{"formula": "RbPbBr₃(1 3 1)", "sg": "Cmcm", "xc": "r²SCAN+rVV10", "γ_surf [J m-2]": 0.3}
{"formula": "Sm₂RhGe₃(101̄1)", "sg": "P6₃/mmc", "xc": "r²SCAN", "γ_surf [J m-2]": 1.1}
{"formula": "Sc₃GaO(1 1 1)", "sg": "Pm3̄m", "xc": "r²SCAN+rVV10", "γ_surf [J m-2]": 1.6}
{"formula": "Zr2Si", "sg": "I4/mcm", "case": "(110) surface", "xc": "r²SCAN+rVV10", "γ_surf [J m-2]": 2.5}
{"formula": "Ti3Ru", "sg": "Immm", "case": "(011) surface", "xc": "r²SCAN", "γ_surf [J m-2]": 2.3}
{"formula": "Nb2Te2S", "sg": "P21/m", "case": "(10-1) surface", "xc": "r²SCAN+rVV10", "γ_surf [J m-2]": 0.1}
{"formula": "Li₆Ba₂Mg(2 0 1̄)", "sg": "C2/m", "xc": "r²SCAN+rVV10", "γ_surf [J m-2]": 0.5}
{"formula": "Sc₄As₃(3 2 1)", "sg": "I4̄3d", "xc": "r²SCAN", "γ_surf [J m-2]": 1.2}
{"formula": "Zr₆Rh₇Ga₁₆(2 1 0)", "sg": "Fm3̄m", "xc": "GGA-PBEsol", "γ_surf [J m-2]": 1.7}
{"formula": "epsilon-Ti2N", "sg": "P42/mnm", "case": "(111) surface", "xc": "GGA-PBEsol", "γ_surf [J m-2]": 2.6}
{"formula": "Y₃GaO₆(2 2 1)", "sg": "Cmc2₁", "xc": "r²SCAN+rVV10", "remark": "may be polar", "γ_surf [J m-2]": 1.4}
{"formula": "Nb₃Ge₂(101̄2)", "sg": "P6₃/mcm", "xc": "r²SCAN", "γ_surf [J m-2]": 2.0}
{"formula": "Ta₃In(1 1 0)", "sg": "Fm3̄m", "xc": "r²SCAN", "γ_surf [J m-2]": 1.9}
{"formula": "NiRh3Zn4", "sg": "P4/mmm", "case": "(104) surface, no spin", "xc": "r²SCAN", "γ_surf [J m-2]": 1.9}
{"formula": "body-centered cubic Ba(1 1 0)", "xc": "r²SCAN", "γ_surf [J m-2]": 0.3}
{"formula": "MnIr₇(3 3 1)", "sg": "Fm3̄m", "xc": "r²SCAN", "γ_surf [J m-2]": 2.8}
{"formula": "Rb3AuSn4", "sg": "Pmmn", "case": "(010) surface", "xc": "r²SCAN", "γ_surf [J m-2]": 0.2}
{"formula": "Y₁₂Ni₆Tl(1 0 0)", "sg": "Im3̄", "xc": "r²SCAN", "γ_surf [J m-2]": 1.2}
{"formula": "Zr₅Sn₃C(101̄0)", "sg": "P6₃/mcm", "xc": "r²SCAN+rVV10", "γ_surf [J m-2]": 1.6}
{"formula": "TiWTc₂(1 1 1)", "sg": "Fm3̄m", "xc": "r²SCAN", "γ_surf [J m-2]": 3.4}
{"formula": "Cu₂GeTe₂S(0 2 1)", "sg": "Cmc2₁", "xc": "r²SCAN+rVV10", "γ_surf [J m-2]": 0.4}
{"formula": "CaSiTeO6", "sg": "P312", "case": "(10-11) surface", "xc": "r²SCAN", "remark": "may be polar", "γ_surf [J m-2]": 1.2}
{"formula": "Sm₆NpO₁₂(213̄1)", "sg": "R3̄", "xc": "r²SCAN", "γ_surf [J m-2]": 1.1}
{"formula": "V₆O₁₁(0 1 1̄)", "sg": "P1̄", "xc": "r²SCAN", "γ_surf [J m-2]": 1.2}